Simulation summary

At the HSE level, a B_{Ga}-v_{Ga} pair in GaAs (charge -2, spin 1/2, about Cs symmetry, nucleus: As with 1 B at 2.13 Å and 2 Ga at 2.50 Å, with the most spin) shows a CQ(⁷⁵As) of 82.4 MHz, an EFG asymmetry (Vxx − Vyy)/Vzz of 0.36, a spin density integrated over the atom's Voronoi cell of 0.566 electrons, a site-projected net spin of s character (PAW sphere) of 0.018 electrons, a p-projected spin magnetization within the atom's PAW sphere of 0.285 electrons and a d-projected spin magnetization within the atom's PAW sphere of -0.001 electrons.

According to r2SCAN on HSE06 geometries, an As_{N}-Li_{Ga} pair in GaN (charge -1, spin 1/2, about C3v symmetry, nucleus: As with 3 Ga at 2.30 Å and 1 Li at 2.39 Å, part of the defect and with the most spin) has a CQ(⁷⁵As) of 166 MHz and a spin density integrated over the atom's Voronoi cell of 0.432 electrons.

At the HSE level, As on Si's site next to Se on Si's site in diamond cubic Si [Fd-3m] (charge 0, spin 1/2, about C3v symmetry, nucleus: As with 3 Si at 2.38 Å, part of the defect, 4.05 Å from the atom with the most spin) (remark: probably depends on the cell's size) shows a CQ(⁷⁵As) of -99.8 MHz, an EFG asymmetry (Vxx − Vyy)/Vzz of 0.00, a spin density integrated over the atom's Voronoi cell of 0.007 electrons, a site-projected net spin of s character (PAW sphere) of 0.003 electrons and a p-projected spin magnetization within the atom's PAW sphere of -0.001 electrons.